Within PBEsol+D3, GaAl7P3As4Sb (Pm, no. 6) (remark: doubtful: it includes the strain energy of another functional's geometry) is found to have a mixing enthalpy with respect to Pm Ga8P3As4Sb and Pm Al8P3As4Sb of 2.552 meV per atom.